Computed values

| compound | system | functional | remark | Bader charge on Al in the ground state [e] | final-state Bader charge of Al, including the core-hole charge [e] |
|---|---|---|---|---|---|
| clean α-Al2O3(0001) | surface Al atom (bonded to 3 O, and to F of the adsorbate; 0.3 Å above the adsorbate-free surface's top heavy atom) beside reacted CF3COOH (split into C2F3O2 (on Al) and H (on O)), adsorption density 0.73 nm⁻² | r2SCAN on r2SCAN+rVV10 geometries | other products may be lower | 2.48 | 2.96 |